Simulation summary

At the rev-vdW-DF2 level, SiClF* → SiF* + Cl* on the Si-terminated C54-TiSi<sub>2</sub>(111) surface (remark: not checked against measurements) shows a ΔE<sub>rxn</sub> (species adsorbed separately) of 0.23 eV. According to rev-vdW-DF2, the dissociation of adsorbed SiH<sub>2</sub>F<sub>2</sub> into adsorbed SiHF<sub>2</sub> and H on Mo(111) (remark: not checked against measurements) has a ΔE<sub>rxn</sub> (species adsorbed separately) of -1.18 eV. At the rev-vdW-DF2//r²SCAN+rVV10 level, the reaction [CHO2]* + Ru(EtCp)2 → EtCp* + [CHO2]Ru(EtCp) (Ru(EtCp)2 = bis(ethylcyclopentadienyl)ruthenium) at a full inhibitor layer of HCOOH (bound by HCOOH + OH* → CHO2* + H2O; 1.4 per nm²) on methylated a-SiO<sub>2</sub> (SiOCH model) with 2.8 Si-CH<sub>3</sub> and 1.4 OH per nm² (1.45 nm² cell) (remark: not checked against measurements; one patch of a glass that a learned potential made; the slab may have a lower form) shows a reaction energy before product desorption, relative to the separated reactants of 1.66 eV and an E(separated products) − E(separated reactants) of 2.57 eV. According to RPBE//rev-vdW-DF2, the cleavage of adsorbed C<sub>2</sub>H<sub>4</sub> into 2 surface-bound CH<sub>2</sub> fragments on the silicon-terminated (011) surface of IrSi (unit cell with b < a < c) (remark: not checked against measurements) has a ΔE<sub>rxn</sub> (species adsorbed separately) of 0.37 eV.